Calculated properties

At the DFT (r2SCAN) level, Cs₃NbO₄ in No. 121 shows a ρ of 4.44 g/cc, an energy above the lowest-energy combination of other phases of 44 meV per atom and an E_coh of 4.81 eV/atom.
At the r2SCAN+rVV10 level, Cs2CuHCl6 in C2/m shows a ρ of 3.36 g/cc, an energy above the lowest-energy combination of other phases of 39 meV per atom and an E_coh of 2.94 eV/atom.
According to DFT (r2SCAN), Sr₂MgO₂F₂ in No. 139 has a ρ of 4.46 g/cc and an energy above the lowest-energy combination of other phases of 100 meV per atom.
According to r2SCAN+rVV10, HfBeB in No. 47 has a ρ of 9.79 g/cc, an E_coh of 6.26 eV/atom and a DOS at EF of 0.37 per eV per atom.
At the DFT (r2SCAN) level, Zr₆CuBi₂ in No. 189 shows a ρ of 8.46 g/cc, an energy above the lowest-energy combination of other phases of -36 meV per atom, an E_coh of 5.10 eV/atom and a DOS at EF of 0.76 per eV per atom.
According to r2SCAN+D4, triclinic NbS₃ has a ρ of 4.05 g/cc and an energy above the lowest-energy combination of other phases of 19 meV per atom. Measurements on it find a density of 4.143 g/cm³ (distorted ZrSe3 type).
At the DFT (r2SCAN) level, KBS2O8 in P4/ncc shows a ρ of 2.67 g/cc, an energy above the lowest-energy combination of other phases of -41 meV per atom and an E_coh of 4.78 eV/atom.
According to DFT (r2SCAN), NaLiZn2Sb2 in I-42d has a ρ of 5.14 g/cc, an energy above the lowest-energy combination of other phases of 35 meV per atom and an E_coh of 2.18 eV/atom.
At the r2SCAN+rVV10 level, RaCd2As2 in I4/mmm shows a ρ of 7.39 g/cc, an energy above the lowest-energy combination of other phases of 15 meV per atom and an E_coh of 2.81 eV/atom.
According to r2SCAN+rVV10, thortveitite-type Mg2As2O7 in C2/m has a ρ of 4.01 g/cc, an energy above the lowest-energy combination of other phases of 8 meV per atom and an E_coh of 4.79 eV/atom. Measurements on Mg2As2O7 (C2/m) find a density of 3.982 g/cm³ (thortveitite type, directly measured density).
At the DFT (r2SCAN) level, KCu₃Te₂ in No. 12 shows a ρ of 5.70 g/cc, an energy above the lowest-energy combination of other phases of 20 meV per atom and an E_coh of 3.24 eV/atom.
At the DFT (r2SCAN) level, RaBaAu in No. 160 shows a ρ of 5.93 g/cc, an energy above the lowest-energy combination of other phases of 8 meV per atom, an E_coh of 2.84 eV/atom and a DOS at EF of 0.95 per eV per atom.
At the r2SCAN+rVV10 level, BiSbAs in No. 156 shows a ρ of 7.76 g/cc, an E_coh of 2.82 eV/atom and a DOS at EF of 0.061 per eV per atom.
At the DFT (r2SCAN) level, BaSr in No. 227 shows a ρ of 3.10 g/cc and an E_coh of 1.91 eV/atom.
According to DFT (r2SCAN), LuIn2 in Cmmm has a ρ of 9.31 g/cc, an energy above the lowest-energy combination of other phases of -13 meV per atom, an E_coh of 3.52 eV/atom and a DOS at EF of 0.40 per eV per atom.
At the DFT (r2SCAN) level, PtIn2 in Fm-3m shows a ρ of 10.73 g/cc and a DOS at EF of 0.36 per eV per atom. Measurements on it find a density of 10.94 g/cm³ (damiaoite).
According to DFT (PBE), Mg₂Zn₃Se₅ in No. 160 has a ρ of 4.27 g/cc, an energy above the lowest-energy combination of other phases of 12 meV per atom and an E_coh of 2.86 eV/atom.
At the DFT (r2SCAN) level, InPb₂Bi in No. 166 shows a ρ of 10.13 g/cc, an energy above the lowest-energy combination of other phases of 121 meV per atom, an E_coh of 2.50 eV/atom and a DOS at EF of 0.59 per eV per atom.
According to r2SCAN+rVV10, NiHfS₂ in No. 164 has a ρ of 7.35 g/cc, an energy above the lowest-energy combination of other phases of 89 meV per atom and an E_coh of 5.70 eV/atom.
According to DFT (r2SCAN), LiB3O5 in I-42d has a ρ of 1.71 g/cc, an energy above the lowest-energy combination of other phases of 3 meV per atom and an E_coh of 6.40 eV/atom. When LiB3O5 (orthorhombic, Pna21) is measured, the density is 2.48 g/cm³.
At the rev-vdW-DF2 level, ZrSn₂F₈ in No. 5 shows a ρ of 4.29 g/cc and an energy above the lowest-energy combination of other phases of 15 meV per atom.
According to DFT (r2SCAN), BaAcTl₂ in No. 123 has a ρ of 8.75 g/cc, an energy above the lowest-energy combination of other phases of 39 meV per atom, an E_coh of 2.91 eV/atom and a DOS at EF of 0.86 per eV per atom.
At the rev-vdW-DF2 level, As₂TeI in No. 166 shows a ρ of 5.80 g/cc, an energy above the lowest-energy combination of other phases of 35 meV per atom and a DOS at EF of 0.07 per eV per atom.
At the DFT (r2SCAN) level, HfGe in No. 63 shows a ρ of 10.90 g/cc, an energy above the lowest-energy combination of other phases of 40 meV per atom, an E_coh of 5.81 eV/atom and a DOS at EF of 0.33 per eV per atom.
At the DFT (r2SCAN) level, Ti₄WSb in No. 65 shows a ρ of 8.04 g/cc, an energy above the lowest-energy combination of other phases of 166 meV per atom, an E_coh of 5.02 eV/atom and a DOS at EF of 0.82 per eV per atom.
At the r2SCAN+rVV10 level, Pd₂HgP₂S₂ in No. 14 shows a ρ of 6.14 g/cc, an energy above the lowest-energy combination of other phases of 82 meV per atom and an E_coh of 3.62 eV/atom.
According to r2SCAN+rVV10, Sr₃Bi₄I₂ in No. 139 has a ρ of 6.94 g/cc, an energy above the lowest-energy combination of other phases of 22 meV per atom and an E_coh of 3.21 eV/atom.
At the rev-vdW-DF2 level, Pt₂Al₃ in No. 164 shows a ρ of 9.71 g/cc, an energy above the lowest-energy combination of other phases of -38 meV per atom and a DOS at EF of 0.18 per eV per atom. In the lab, Pt2Al3 (phase not stated) shows a density of 9.862 g/cm³ (phase stable below 1794 K, X-ray).
At the DFT (r2SCAN) level, PbPoO₃ in No. 160 shows a ρ of 8.34 g/cc, an energy above the lowest-energy combination of other phases of 66 meV per atom and an E_coh of 3.79 eV/atom.
At the DFT (r2SCAN) level, Ti₃Tc₂Si₃C in No. 193 shows a ρ of 6.13 g/cc, an energy above the lowest-energy combination of other phases of 64 meV per atom, an E_coh of 6.14 eV/atom and a DOS at EF of 0.63 per eV per atom.
At the r2SCAN+rVV10 level, Cs3Zr4Se8 in R-3m shows a ρ of 5.29 g/cc, an energy above the lowest-energy combination of other phases of 29 meV per atom, an E_coh of 4.80 eV/atom and a DOS at EF of 0.42 per eV per atom.
According to DFT (r2SCAN), B3As2PO12 in C2 has a ρ of 3.70 g/cc, an energy above the lowest-energy combination of other phases of 31 meV per atom and an E_coh of 5.44 eV/atom.